First-principles data

Crystal, System, Functional, Remark, Result
amorphous In-Ga-Zn oxide (In:Ga:Zn = 1:4:1), "Ga atom (bonded to 5 O; 3.34 Å from the defect) at interstitial H (charge -1; as H on metal; nearest metals Ga at 1.7 Å, Zn at 1.8 Å, Ga at 2.8 Å, Ga at 3.0 Å and Ga at 3.1 Å)", LAK on r2SCAN geometries, such values missed their lab check; a learned potential made the glass; usually not the lowest form at this charge, ⁷¹Ga quadrupolar coupling constant C_Q -21.7 MHz
amorphous In-Ga oxide (In:Ga = 1:2), "Ga atom (bonded to 4 O at 1.82 to 1.92 Å) (the lower in coupling of 2 such), defect-free, quenched sample 6", LAK on r2SCAN geometries, such values missed their lab check; a learned potential made the glass, ⁷¹Ga quadrupolar coupling constant C_Q 10.2 MHz
a-In-Ga-O (cation ratio In:Ga = 1:1), "Ga atom (bonded to 4 O; 3.03 Å from the defect) at an O vacancy with one H 2.6 Å away (charge -1; as H on metal; the missing O was bonded to 2 In and 1 Ga; the metals nearest to the vacant site are Ga at 1.6 Å, In at 1.9 Å, In at 2.0 Å, Ga at 3.6 Å and In at 3.7 Å)", r²SCAN, "such values missed their lab check; a learned potential made the glass; metals trap two of the electrons, and in HSE06 such forms are almost never as stable as charge +1", ⁷¹Ga quadrupolar coupling constant C_Q -8.2 MHz; asymmetry ηQ of the quadrupole coupling tensor 0.55
a-Ga-Zn-O (cation ratio Ga:Zn = 1:1), "Ga atom (bonded to 4 O at 1.83 to 1.92 Å) (the lower in coupling of 2 such), defect-free, quenched sample 5", LAK on r2SCAN geometries, such values missed their lab check; a learned potential made the glass, ⁷¹Ga quadrupolar coupling constant C_Q 12.9 MHz
a-Ga-Zn-O (cation ratio Ga:Zn = 2:1), "Ga atom (bonded to 4 O at 1.81 to 1.86 Å), defect-free, quenched sample 8", r2SCAN with semicore states, "such values missed their lab check; a learned potential made the glass; the sign means little, as η is near 1", ⁷¹Ga quadrupolar coupling constant C_Q 10.8 MHz
amorphous In-Ga-Zn oxide (In:Ga:Zn = 1:3:2), "Ga atom (bonded to 4 O at 1.84 to 1.88 Å), defect-free, quenched sample 6", r2SCAN with semicore states, such values missed their lab check; a learned potential made the glass, ⁷¹Ga quadrupolar coupling constant C_Q -11.9 MHz
amorphous InGaZnO_x (In/Ga/Zn molar ratio 1/2/1), "Ga atom (bonded to 5 O at 1.90 to 1.99 Å), defect-free, quenched sample 6", LAK on r2SCAN geometries, such values missed their lab check; a learned potential made the glass, ⁷¹Ga quadrupolar coupling constant C_Q -13.3 MHz
amorphous InGaZnO_x (In/Ga/Zn molar ratio 3/2/1), "Ga atom (bonded to 4 O at 1.83 to 1.87 Å), defect-free, quenched sample 6", r2SCAN with semicore states, such values missed their lab check; a learned potential made the glass, ⁷¹Ga quadrupolar coupling constant C_Q -13.7 MHz